r2SCAN on r2SCAN+rVV10 geometries predicts that a surface Ru atom (bonded to H and 9 Ru; level with the adsorbate-free surface's top heavy atom; one of 2 alike) beside the adsorbed product of the step Et* → CH2=CH2* + H* (earlier: Et is adsorbed alone) on bare (0001)-oriented ruthenium surface (coverage 0.99 per nm²) (remark: the product may have lower forms) has a net Bader charge of the ruthenium atom in the ground state of 0.01 e and a final-state Bader charge of Ru, including the core-hole charge of -0.27 e.